| Formula | System | Theory | Remark | Result |
|---|---|---|---|---|
| free-standing brookite TiO2(111) slab with 5 cation layers | hkl relative to a 9.2 Å × 5.4 Å × 5.1 Å cell, unpassivated | r2SCAN+rVV10 | the same calculation in HSE06 missed its lab check; the k-mesh can miss a band edge | ionisation energy (from the bulk band edge, mean of both faces) 7.62 eV |
| amorphous Si3N4 with NH2 and NH surface densities of 4.3 and 4.3 nm⁻², respectively | surface Si atom (bonded to 3 N, and to F of the adsorbate; 1.8 Å below the adsorbate-free surface's top heavy atom) beside reacted hexafluorobutadiene (split into C4F5 (on N) and F (on Si)), surface coverage 0.86 nm⁻² | PBEsol ΔSCF on r2SCAN+rVV10 geometries | its lab check passed, but had no case like this; one small patch, and a learned potential made the glass; the surface is metastable, as it has a lower form; other products may be lower | core-level Si 2p3/2 binding energy (from the vacuum level of the adsorbate-free surface, calibrated to one measured line) 105.68 eV; core-level Si 2p3/2 binding-energy shift (relative to the substrate's own line) 0.57 eV |